Simulation summary

Formula, Symmetry, Case, observed, Functional, Remark, Result
Ni₂AuIn, "P4/mmm, no. 123", -, -, DFT (r2SCAN), doubtful, mean Fermi velocity 3.911 10⁵ m/s
SnCd₃SSe₃, "R3m, no. 160", at 1.5 GPa, -, DFT (r2SCAN), -, change in volume -2.097 %
YNiNS, "R3̄m, no. 166", -, -, DFT (r2SCAN), doubtful: it includes the strain energy of another functional's geometry, energy of formation -0.83 eV/atom
LuYO3, P21/m, -, -, DFT (r2SCAN), without LO-TO splitting, top optical phonon 640 cm-1
Na₂HgGeTeSSe₂, "P1, no. 1", -, -, hybrid DFT (HSE06), -, volume 27.7 Å³/atom
ScCuAg, "I4mm, no. 107", -, -, HISS, -, volume 17.1 Å³/atom
ordered In₀.₇₅Al₀.₂₅N, "P4̄3m, no. 215", -1% biaxial strain in the (001) plane, -, r2SCAN+rVV10, -, calculated smallest direct gap 0.899 eV
Ca₃Al₄Cd₂, "P6̄2m, no. 189", -, -, hybrid DFT (HSE06), -, calculated band gap 0.00 eV
TaNiGa, "F4̄3m, no. 216", -, -, DFT (r2SCAN), -, volume 15.4 Å³/atom
Cu₂ZnGeS₃Te, "Cm, no. 8", -, -, DFT (r2SCAN), without LO-TO splitting, top optical phonon 351 cm-1
InGa₃P₂As₂, "R3m, no. 160", -, -, DFT-LDA, -, volume 22.2 Å³/atom
Ag₂HgGeSSe₃, "Cm, no. 8", -, -, DFT (r2SCAN), -, shortest distance from Ag to its first shell of neighbours 2.493 Å; longest distance from Ag to its first shell of neighbours 2.678 Å
Zn₄SSe₂Te, "Amm2, no. 38", -, -, DFT (r2SCAN), -, volume 23.3 Å³/atom
Al₂NP, "P3m1, no. 156", at 3 GPa, -, DFT-LDA, -, volume 14.4 Å³/atom
Mo₇Rh, "P4/mmm, no. 123", -, -, MACE-MPA-0 (machine-learned potential), -, lowest optical phonon at the zone centre (negative if imaginary) 50.84 cm⁻¹
15R-ZnS, R3m, -4.5% uniaxial strain along [1-100], unstrained ZnS (phase not stated): band gap = 3.68 eV (300 K), DSH, -, calculated band gap 3.90 eV